| Formula | System | Functional | Remark | Result |
|---|---|---|---|---|
| F2 adsorbed on amorphous Al2O3 with 7.2 OH per nm² | coverage 0.90 per nm², intact | HSE06-D3//r2SCAN+rVV10 | not checked against measurements; one small patch, and a learned potential made the glass; the surface is metastable, as it has a lower form; at best metastable, as a reacted form is lower in r2SCAN+rVV10 | adsorption energy (negative if bound) -0.03 eV |
| O vacancy near the interface of HfO2/SiO2 on the (001) surface of Si | 0.3 Å into the Si from interface 1, the upper (001) face of Si against SiO2, total charge 0, reaction: Si-Si + H2 → Si-H + H-Si | r²SCAN | one path at one site in one model; not checked against measurements | forward barrier 2.35 eV; reverse barrier 1.47 eV; reaction energy (final less initial state) 0.88 eV |